Within r2SCAN+rVV10, C13H12AlCl3N2 (space group No. 2) is found to have an average Bader volume of N of 15.0 Å³, an average Bader volume of H of 6.1 Å³, an average Bader volume of Al of 4.3 Å³, an average Bader volume of C of 11.0 Å³ and an average Bader volume of Cl of 34.7 Å³.
Hf3Zr2N4 (space group C2/m) was studied in r²SCAN, where its bulk modulus B equals 228 GPa.
Within r²SCAN, Rb4Au3Cd (space group Pmm2) is found to have a real part ε1 of the complex permittivity for 633 nm light of 3.8 and an Im(ε) at 633 nm of 7.2.
La3Ir2Ga3 (space group C2/m) was studied in r²SCAN, where its Fermi-level DOS including spin-orbit effects equals 0.41 per eV per atom.
Sr(ClO4)2·9H2O (space group No. 63) was studied in r2SCAN+rVV10, where its first-neighbor distance r(H–O) equals 0.97 angstrom, its first-neighbor distance r(Cl–O) equals 1.44 angstrom and its first-neighbor distance r(Sr–O) equals 2.60 angstrom.
Na2TlGaBr4 (space group No. 10) was studied in r2SCAN+rVV10, where its first-neighbor distance r(Na–Br) equals 2.93 angstrom, its first-neighbor distance r(Ga–Br) equals 3.17 angstrom and its first-neighbor distance r(Tl–Br) equals 3.24 angstrom.
Within r²SCAN, La3Rh2Ga4 (space group C2/m) is found to have an optical absorption per unit volume of a small spherical particle in water between 400 and 700 nm of 18 μm²/μm³ and an optical absorption per unit volume of a small spherical particle in water between 700 and 1350 nm of 5.0 μm²/μm³.
Within r²SCAN, Sc4PtCu2Al (space group No. 166) is found to have an ε2 at 0.5 eV excluding the intraband (Drude) term of 49, an ε2 at 0.75 eV excluding the intraband (Drude) term of 43, an ε2 at 1 eV excluding the intraband (Drude) term of 28, an ε2 at 1.25 eV excluding the intraband (Drude) term of 19, an ε2 at 1.5 eV excluding the intraband (Drude) term of 17 and an ε2 at 2 eV excluding the intraband (Drude) term of 13.